DFT results

PBEsol gives Au substituting for Zn (12-fold site) in Zr3Zn3N (space group Fd-3m) (1 in 12) a substitution energy of -0.51 eV.